DFT results

r2SCAN predicts that La2Ga2Ge [#63] has an average formation energy E_f for a vacancy set of 1.62 eV.
r2SCAN predicts that Hf15TcO32 [#8] has a bulk modulus of 245 GPa.
the study of doping limits (r²SCAN, against HSE06's band edges) gives Li2SrSnTe4 [#121] an EC − EF at the n-type doping limit of 0.143 eV and a lowest Fermi level attainable by p-type doping, referenced to the VBM of -0.02 eV.
r2SCAN gives La16CuSi11 [#81] a crystallographic density Dx of 5.32 g/cm³, a ΔE vs. competing phases of 23 meV/atom, a cohesive energy per atom of 4.91 eV/atom and a total DOS at the Fermi energy of 0.43 per eV per atom.